Formula	System	Functional	Remark	Result
SiCl3OH/Si-terminated Mo3Si(110) with an O precoverage of 11.8 nm⁻²	lateral cell area: 1.35 nm²	rev-vdW-DF2	the surface itself rearranges; it may split as it lands; the layer has a lower arrangement that the search missed	shortest O-Si distance (adsorbate O, surface Si) 1.86 Å; internal O-H bond length of the adsorbate 1.03 Å; internal O-Si bond length of the adsorbate 1.70 Å; longest Si-Cl bond length in the adsorbate 2.03 Å
OH/α-cristobalite SiO2(101) with 4.9 Cl nm⁻²	associative (non-dissociative) adsorption at 0.61 nm⁻²	r2SCAN+rVV10	at best metastable, as a reacted form is lower in r2SCAN+rVV10	shortest adsorbate–surface O–Si distance 1.80 Å; largest Δd(O-H) on adsorption -0.001 Å